DFT results

Task: estimate the transition-state theory on HSE06-D3(BJ)//r2SCAN+rVV10 result for the reaction [C5H13O2Si]* + Ru(dmbd)(CO)3 → [C5H13O2Si]Ru(dmbd)(CO)2* + CO (Ru(dmbd)(CO)3 = tricarbonyl(2,3-dimethylbutadiene)ruthenium) at a full inhibitor layer of trimethoxy(propyl)silane (bound by Si(nPr)(OMe)3 + H* → SiC5H13O2* + CH4O; 2.8 per nm²) on amorphous SiO2 with 4.1×10¹⁴ OH/cm² (1.45 nm² periodic slab, gas held at 10 Pa) (remark: not checked against measurements; one patch of a glass that a learned potential made; the slab has a lower form; with estimated vibrations).
Answer: common logarithm of the net per-site reaction rate in s⁻¹ at 150 °C, competition from other reactions ignored -22.5, common logarithm of the net per-site reaction rate in s⁻¹ at 250 °C, competition from other reactions ignored -18.8 and common logarithm of the net per-site reaction rate in s⁻¹ at 350 °C, competition from other reactions ignored -16.4

Q: What does transition-state theory on r2SCAN+rVV10 give for the reaction O-H* + MoO2Cl2 → O-MoO2Cl* + HCl at a full inhibitor layer of trichloro(propyl)silane (bound by Si(nPr)Cl3 + H* → SiC3H7Cl2* + HCl; 2.7 per nm²), less one molecule per cell, on amorphous Al2O3 with 7.2×10¹⁴ OH/cm² (1.11 nm² periodic slab, gas held at 10 Pa) (remark: not checked against measurements; a higher saddle may lie on the way; one patch of a glass that a learned potential made; the slab has a lower form; with estimated vibrations)?
A: The common logarithm of the net per-site reaction rate in s⁻¹ at 250 °C, competition from other reactions ignored is 2.7, the common logarithm of the net per-site reaction rate in s⁻¹ at 400 °C, competition from other reactions ignored is 1.8 and the common logarithm of the net per-site reaction rate in s⁻¹ at 550 °C, competition from other reactions ignored is 1.3.

Task: estimate the transition-state theory on ωB97M-V//r2SCAN+rVV10 result for the reaction SiMe3(OMe) → SiMe3* + OMe* (with further changes of bonds; SiMe3(OMe) = methoxytrimethylsilane) on amorphous HfO2 with 6.7 OH per nm² (1.19 nm² cell, gas at 10 Pa) (remark: r2SCAN+rVV10 missed its lab check on sticking probabilities; a lower path may exist; one patch of a glass that a learned potential made; other bonds change too; the product can fall back, so it assumes a further step that takes 1 s; with estimated vibrations).
Answer: common logarithm of the net per-site reaction rate in s⁻¹ at 150 °C, competition from other reactions ignored -5.3, common logarithm of the net per-site reaction rate in s⁻¹ at 250 °C, competition from other reactions ignored -4.1, common logarithm of the net per-site reaction rate in s⁻¹ at 350 °C, competition from other reactions ignored -4.8 and common logarithm of the net per-site reaction rate in s⁻¹ at 450 °C, competition from other reactions ignored -6.4

Task: estimate the transition-state theory on optB88-vdW//r2SCAN+rVV10 result for the reaction [C4H9S]* + Hf(NMe2)4 → NMe2* + [C4H9S]Hf(NMe2)3 (Hf(NMe2)4 = tetrakis(dimethylamido)hafnium) at a full inhibitor layer of butanethiol (bound by BuSH → C4H9S* + ½ H2; 5.4 per nm²) on bare Pt(111) (1.67 nm² cell, gas at 10 Pa) (remark: not checked against measurements; a surface atom is drawn up, over an unknown barrier; an inhibitor lifts off the surface, over an unknown barrier; from a constrained structure, not a true saddle; the final products' energy is unknown; with estimated vibrations).
Answer: common logarithm of the net per-site reaction rate in s⁻¹ at 150 °C, competition from other reactions ignored -37.3, common logarithm of the net per-site reaction rate in s⁻¹ at 250 °C, competition from other reactions ignored -31.4 and common logarithm of the net per-site reaction rate in s⁻¹ at 350 °C, competition from other reactions ignored -27.3